{"formula": "MnHgC₄N₄Se₄", "sg": "P1", "case": "S replacing Se, 1 in 8", "xc": "DFT (PBEsol)", "remark": "doubtful: it relaxed to a cell whose proportions differ from the given one's by over 8%", "total spin magnetic moment of the cell [μ_B]": 10, "maximum local spin moment [μ_B]": 3.848}
{"formula": "MgAg₂Cu (1 1 0)", "sg": "Fm-3m", "case": "11.1 Å film", "xc": "DFT (r2SCAN)", "DOS within ~0.2 eV of EF [states/eV per atom]": 0.315}
{"formula": "Al₆P₂AsSb₃", "sg": "P3m1", "case": "neutral P-on-As antisite, 48-atom cell, from the pure elements", "xc": "DFT (r2SCAN)", "formation energy [eV]": -0.07}
{"formula": "La3Ru2Sn7", "sg": "P2/m", "xc": "rev-vdW-DF2", "DOS within ~0.4 eV of EF [states/eV per atom]": 0.605}